## Mg2TaN3 [Cmc21, No. 36]
phonons at Γ and the response to a field (r²SCAN+rVV10) results
static dielectric constant used in AMSET: 9.2
effective polar optical phonon energy: 87 meV

## ordered CdGe0.5Si0.5As2 [I-4, No. 82]
phonons at Γ and the response to a field (r²SCAN+rVV10) results
static dielectric constant used in AMSET: 15.0
effective polar optical phonon energy: 25 meV

## SrSnI4 [C2/m, No. 12]
phonons at Γ and the response to a field (r²SCAN+rVV10) results
static dielectric constant used in AMSET: 18.5
effective polar optical phonon energy: 15 meV

## In6WO12 [R-3, No. 148]
phonons at Γ and the response to a field (r²SCAN) results
static dielectric constant used in AMSET: 35.8
effective polar optical phonon energy: 59 meV

## ordered ZnSe0.75S0.25 [I-42m, No. 121], temperature: 600, bands: hse06, carriers: holes, doping: 19
phonons at Γ and the response to a field (r²SCAN+rVV10) results
static dielectric constant used in AMSET: 9.1
effective polar optical phonon energy: 34 meV

## Ca2P2Se6 [P21/c, No. 14], temperature: 300, bands: hse06, carriers: electrons, doping: 19
phonons at Γ and the response to a field (r²SCAN) results
static dielectric constant used in AMSET: 11.3
effective polar optical phonon energy: 22 meV

## AgCdInS3 [Cm, No. 8]
phonons at Γ and the response to a field (r²SCAN+rVV10) results
static dielectric constant used in AMSET: 9.6
effective polar optical phonon energy: 33 meV

## Sc4C3 [I-43d, No. 220]
phonons at Γ and the response to a field (r²SCAN+rVV10) results
static dielectric constant used in AMSET: 51.1
effective polar optical phonon energy: 57 meV

## ordered Mg0.5Cd0.5Te0.5S0.5 [R3m, No. 160]
phonons at Γ and the response to a field (r²SCAN+rVV10) results
static dielectric constant used in AMSET: 8.5
effective polar optical phonon energy: 34 meV

## BaAgP [P63/mmc, No. 194]
phonons at Γ and the response to a field (r²SCAN+rVV10) results
static dielectric constant used in AMSET: 21.0
effective polar optical phonon energy: 26 meV

## CaNb2O6 [Pbcn]
phonons at Γ and the response to a field (r²SCAN) results
static dielectric constant used in AMSET: 19.0
effective polar optical phonon energy: 70 meV

## AgCd2GaTe4 [I-42m, No. 121]
phonons at Γ and the response to a field (r²SCAN+rVV10) results
static dielectric constant used in AMSET: 11.2
effective polar optical phonon energy: 20 meV

## chalcopyrite NaPN2
phonons at Γ and the response to a field (r²SCAN) results
static dielectric constant used in AMSET: 9.3
effective polar optical phonon energy: 67 meV

## PbBi2Se4 [R-3m]
phonons at Γ and the response to a field (r²SCAN+rVV10) results
static dielectric constant used in AMSET: 69.0
effective polar optical phonon energy: 20 meV

## ZrI2 [R3m, No. 160]
phonons at Γ and the response to a field (r²SCAN+rVV10) results
static dielectric constant used in AMSET: 11.4
effective polar optical phonon energy: 28 meV

## chalcostibite CuSbS2, temperature: 600, carriers: electrons, doping: 19
phonons at Γ and the response to a field (r²SCAN+rVV10) results
static dielectric constant used in AMSET: 23.0
effective polar optical phonon energy: 24 meV

## LiInS2 [Pna21, No. 33]
phonons at Γ and the response to a field (r²SCAN+rVV10) results
static dielectric constant used in AMSET: 7.5
effective polar optical phonon energy: 41 meV

## ordered In0.125Ga0.875As [F-43m, No. 216], temperature: 600, bands: hse06, carriers: holes, doping: 19
phonons at Γ and the response to a field (r²SCAN) results
static dielectric constant used in AMSET: 14.1
effective polar optical phonon energy: 34 meV

## CaMg5Sb4 [P-3m1]
phonons at Γ and the response to a field (r²SCAN+rVV10) results
static dielectric constant used in AMSET: 19.9
effective polar optical phonon energy: 25 meV

## CuMgAuSiTe4 [I-4, No. 82]
phonons at Γ and the response to a field (r²SCAN+rVV10) results
static dielectric constant used in AMSET: 12.4
effective polar optical phonon energy: 17 meV

## chalcopyrite LiInSe2
phonons at Γ and the response to a field (r²SCAN+rVV10) results
static dielectric constant used in AMSET: 8.2
effective polar optical phonon energy: 28 meV

## ullmannite-type BiIrSe
phonons at Γ and the response to a field (r²SCAN+rVV10) results
static dielectric constant used in AMSET: 27.3
effective polar optical phonon energy: 19 meV

## ZnIn2GeN4 [I-42m, No. 121]
phonons at Γ and the response to a field (r²SCAN+rVV10) results
static dielectric constant used in AMSET: 12.2
effective polar optical phonon energy: 73 meV

## CaCu2O4 [I41/a, No. 88]
phonons at Γ and the response to a field (r²SCAN+U) results
static dielectric constant used in AMSET: 11.4
effective polar optical phonon energy: 48 meV

## MgAl2GeN4 [I-42m, No. 121]
phonons at Γ and the response to a field (r²SCAN) results
static dielectric constant used in AMSET: 8.3
effective polar optical phonon energy: 102 meV

## ordered MgSn0.5Ge0.5N2 [Pmn21, No. 31]
phonons at Γ and the response to a field (r²SCAN) results
static dielectric constant used in AMSET: 9.2
effective polar optical phonon energy: 83 meV

## CuCd2GaTe4 [I-42m, No. 121]
phonons at Γ and the response to a field (r²SCAN+rVV10) results
static dielectric constant used in AMSET: 12.1
effective polar optical phonon energy: 20 meV

## Th2Se5 [Pbcn, No. 60]
phonons at Γ and the response to a field (r²SCAN+rVV10) results
static dielectric constant used in AMSET: 54.4
effective polar optical phonon energy: 21 meV

## ordered Hg0.25Cd0.75Te [P-43m, No. 215]
phonons at Γ and the response to a field (r²SCAN+rVV10) results
static dielectric constant used in AMSET: 13.2
effective polar optical phonon energy: 13 meV

## Cu2ZnGeTeS3 [Cm, No. 8]
phonons at Γ and the response to a field (r²SCAN) results
static dielectric constant used in AMSET: 12.2
effective polar optical phonon energy: 32 meV

## AgIn5Se8 [P-42m, No. 111]
phonons at Γ and the response to a field (r²SCAN+rVV10) results
static dielectric constant used in AMSET: 11.2
effective polar optical phonon energy: 18 meV

## CuGa3As2Se2 [P-4m2, No. 115]
phonons at Γ and the response to a field (r²SCAN+rVV10) results
static dielectric constant used in AMSET: 13.3
effective polar optical phonon energy: 31 meV